{"formula": "Mo vacancy in a stack of amorphous Al2O3 between Mo(110) electrodes", "case": "electrode termination layer at interface 1, bonded to 3 Al and 10 Mo atoms, sheet density 8.9×10¹³/cm²", "xc": "HSE06", "remark": "one site in one model; the defect moves or rebonds away from this site; includes a wider rearrangement of the stack; a hybrid's energy for a metal is a doubtful reference; not checked against measurements", "formation energy at the electrode's Fermi level (against bcc Mo) [eV]": 1.20}
{"formula": "amorphous oxide with a metal composition of In:Ga:Zn = 10:1:1", "case": "In atom (bonded to 5 O; 3.73 Å from the defect) at an O vacancy holding one H (charge -1; as H on metal; the missing O was bonded to 4 In; nearest metals In at 1.7 Å, In at 1.9 Å, In at 2.2 Å, In at 3.1 Å and In at 3.7 Å)", "xc": "LAK on r2SCAN geometries", "remark": "such values missed their lab check, which had only other elements; a learned potential made the glass; it may ionize in a larger cell; metals trap two of the electrons, and in HSE06 such forms are almost never as stable as charge +1", "quadrupole coupling C_Q of ¹¹⁵In [MHz]": -98}
{"formula": "AlN", "sg": "P63mc, #186", "case": "N recoil, WZ, PKA coordinated by 4 Al, 192 atoms, 0 K, [0.19 0.81 -1 0.17] recoil, 14° to a PKA→bonded neighbor vector, impact parameter b = 0.4 Å for Al 1.8 Å downrange, single run, E_PKA = 61.6 eV", "xc": "r2SCAN molecular dynamics", "distance of the struck atom from its site (at 2.32 fs) [Å]": 0.66, "distance of the struck atom from its site (at 3.52 fs) [Å]": 0.94, "distance of the struck atom from its site (at 5.47 fs) [Å]": 1.18, "distance of the struck atom from its site (at 8.27 fs) [Å]": 1.31, "distance of the struck atom from its site (at 11.83 fs) [Å]": 1.57, "distance of the struck atom from its site (at 17.12 fs) [Å]": 2.10}
{"formula": "reactant complex (RC) of the protolysis ScCl3(g) + N2H4(g) → Sc(NH2NH)Cl2(g) + HCl(g)", "case": "S = 0", "xc": "r2SCAN-D4//ωB97X-D3(BJ)", "remark": "not checked against measurements", "enthalpy at 298 K relative to the separated reactants [kJ/mol]": -160.7}
{"formula": "amorphous oxide with a metal composition of In:Ga:Zn = 4:1:1", "case": "Zn atom (bonded to 3 O; to 4 O without the defect; 2.27 Å from the defect) at an O vacancy (charge 0; the missing O was bonded to 3 In and 1 Zn; nearest metals In at 1.7 Å, In at 2.1 Å, Zn at 2.3 Å, In at 2.4 Å and Zn at 3.3 Å)", "xc": "LAK on r2SCAN geometries", "remark": "such values missed their lab check; a learned potential made the glass; it may ionize in a larger cell", "quadrupole coupling C_Q of ⁶⁷Zn [MHz]": 39.6}
{"formula": "Gd substituting for Hf at the 180° domain wall on (010) in ferroelectric orthorhombic (Pca2_1) HfO2", "case": "defect at (0, 0, 0) of the nonpolar prototype cell, charge state -1, one per 53 Å² of a wall that preserves the tetragonal pattern and polar-layer registry", "xc": "PBEsol on r2SCAN+rVV10 geometries", "remark": "not checked against measurements; uncorrected for its images' field, which can attract the wall", "binding energy to the wall (positive if they attract) [eV]": 0.055, "size of its energy difference between the two domains [eV]": 0.001}
{"formula": "alpha-quartz SiO2", "case": "complex formed by Al replacing Si and interstitial Na, C1-symmetric defect with net charge 0", "xc": "PBEsol at r2SCAN's lattice", "mean distance from Al to 4 O neighbours (for the defect's Al) [Å]": 1.744}
{"formula": "SiBr3I adsorbed on Si-terminated TiSi(210) (axes b < c < a)", "xc": "RPBE//rev-vdW-DF2", "remark": "the same calculation in rev-vdW-DF2 missed its lab check; some starts fell apart, so it may be short-lived", "adsorption energy (negative if bound) [eV]": 0.04, "formation energy (against HBr(g), SiH4(g), HI(g) and H2(g)) [eV]": -2.51}
{"formula": "O vacancy occupied by two H in amorphous In-Ga-Zn oxide with In:Ga:Zn = 2:1:2", "case": "Fermi level at Ec, μ referenced to ½E[O2] and ½E[H2]", "xc": "HSE06", "remark": "a learned potential made the glass; not checked against measurements", "standard deviation over sites of the formation energy (charge +2) [eV]": 0.44, "standard deviation over sites of the formation energy (charge 0) [eV]": 0.33}
{"formula": "CHCHCHC on Al-terminated RuAl(100)", "xc": "rev-vdW-DF2", "net Bader charge on the adsorbate [e]": -2.17, "work function change on adsorption (one adsorbate per 1.07 nm²) [eV]": 0.35, "highest harmonic wavenumber of the adsorbate [cm-1]": 3002}
{"formula": "the gas-phase dissociation ZrOBr2⁻ → ZrBr2⁻ + O", "xc": "ωB97M-V//ωB97X-D3(BJ)", "remark": "not checked against measurements; a ground state's spin is unsure", "dissociation energy at 0 K [eV]": 8.04}
{"formula": "TiN(111) with F adsorbed at full coverage in the would-be N positions of the next layer", "case": "(dimethylamino)trimethylsilane adsorbed, lateral cell area 0.93 nm², under 10 Pa of gas", "xc": "transition-state theory on optB88-vdW//r2SCAN+rVV10", "remark": "not checked against measurements", "log10 of the equilibrium fractional coverage by the intact molecule, ignoring reactions (250 °C)": -7.2}
{"formula": "adsorbate-free Ge-terminated Si(001) surface with 2×1 periodicity", "case": "reaction Ge2H6(g) → GeH3* + GeH3* (dissociative adsorption; the two halves go to facing atoms of two dimer rows) at whichever two nearby dimer atoms give the lowest path (bare Ge and bare Ge), surface cell area 2.36 nm²", "xc": "transition-state theory on rev-vdW-DF2//r2SCAN+rVV10", "remark": "r2SCAN+rVV10 missed its lab check on barriers", "log10 of the rate of crossing the barrier in s⁻¹ (from the gas at 1 Torr, per free site, 400 °C)": 0.2, "log10 of the rate of crossing the barrier in s⁻¹ (from the gas at 1 Torr, per free site, 600 °C)": 0.6, "log10 of the rate of crossing the barrier in s⁻¹ (from the gas at 1 Torr, per free site, 800 °C)": 0.9, "log10 of the rate of crossing the barrier in s⁻¹ (from the gas at 1 Torr, per free site, 1000 °C)": 1.1, "log10 of the rate constant of crossing the barrier in s⁻¹ (from the adsorbed state, 400 °C)": 7.4, "log10 of the rate constant of crossing the barrier in s⁻¹ (from the adsorbed state, 600 °C)": 8.5}
{"formula": "wurtzite Al0.75Sc0.25N doped with Hf (6.25% of cation sites), charge-compensated by cation vacancies (2.08% of cation sites)", "case": "(0001) film, -2% biaxial strain, one Al32Sc12Hf3N48 SQS, single-domain", "xc": "PBEsol", "remark": "the same calculation in r2SCAN+rVV10 missed its lab check", "piezoelectric constant d33,f of a clamped film (along its normal) [pm/V]": 10.82}
{"formula": "Lu-substituted wurtzite GaN (8.33% cation-site substitution)", "case": "(0001) film, -3% epitaxial strain, one Ga44Lu4N48 SQS supercell", "xc": "r2SCAN", "remark": "the same calculation in r2SCAN+rVV10 missed its lab check", "optical permittivity perpendicular to c": 5.35, "optical permittivity along c": 5.71}
{"formula": "anatase TiO2", "sg": "I41/amd", "case": "vacancy of Ti, charge -1, spin 1/2, about Cs symmetry, nucleus: O with 1 O at 1.31 Å and 2 Ti at 2.01 to 2.23 Å, 1.31 Å from the atom with the most spin", "xc": "HSE06", "remark": "this charge is never the stable one; the state is in doubt", "net p spin on the atom (in its PAW sphere) [electrons]": 0.352}